| formula | symmetry | system | method | result |
|---|---|---|---|---|
| ε-TeI4 | - | (001) plane strained biaxially by -1.2% | r2SCAN+D3(BJ) | energy relative to the unstrained cell 0.903 meV/atom; mean in-plane stress, positive in tension -0.281 GPa |
| Ba3Ti2O7 | No. 44 | under biaxial strain of -3% in the (010) plane, other dimensions fixed | PET-MAD-S 1.6+D3(BJ) (machine-learned potential) | energy relative to the unstrained cell 23.97 meV/atom; mean in-plane stress, positive in tension -10.47 GPa |
| B7N3P3As | No. 44 | under uniaxial strain of +2.4% in the [001] direction, other dimensions fixed | GFN1-xTB (tight binding) | energy relative to the unstrained cell 6.861 meV/atom; uniaxial stress, positive in tension 9.627 GPa |
| Al5Sb3Te3 | Pmm2 | +1% biaxial strain in the (001) plane | r²SCAN | energy relative to the unstrained cell 1.361 meV/atom; mean in-plane stress, positive in tension 0.692 GPa |
| full-Heusler FeCo2Ge | - | under biaxial strain of +2% in the (001) plane, other dimensions fixed | CHGNet 0.3.0 (machine-learned potential) | energy relative to the unstrained cell 10.84 meV/atom; mean in-plane stress, positive in tension 6.635 GPa |
| Ba4MgAgSn4 | No. 8 | applied [100]–[010] shear of +2.25% | MACE-MPA-0 (machine-learned potential) | energy relative to the unstrained cell 0.897 meV/atom; shear stress 0.363 GPa |
| In4Al2Sb3As3 | No. 115 | (001) plane strained biaxially by -2.4% | PET-OMat-S (machine-learned potential) | energy relative to the unstrained cell 7.641 meV/atom; mean in-plane stress, positive in tension -1.689 GPa |
| RhIn3 | No. 136 | (110) plane strained biaxially by +2.25% | PET-OMat-S (machine-learned potential) | energy relative to the unstrained cell 8.283 meV/atom; mean in-plane stress, positive in tension 2.484 GPa |
| Sr3TiFe2O9 | P4/mmm | +0.8% uniaxial strain along [110] | PET-OMat-S (machine-learned potential) | energy relative to the unstrained cell 0.558 meV/atom; uniaxial stress, positive in tension 1.819 GPa |
| ordered Mg0.6Hg0.2Zn0.2S | No. 160 | under biaxial strain of +1.5% in the (11-20) plane, other dimensions fixed | PBEsol | energy relative to the unstrained cell 4.078 meV/atom; mean in-plane stress, positive in tension 1.987 GPa |
| A15 Nb3Sn | - | (110) plane strained biaxially by -2% | PBEsol | energy relative to the unstrained cell 7.371 meV/atom; mean in-plane stress, positive in tension -4.688 GPa |
| C12H12Br4CuN2 | No. 2 | (100) plane strained biaxially by +0.8% | rVV10 | energy relative to the unstrained cell 0.064 meV/atom; mean in-plane stress, positive in tension 0.156 GPa |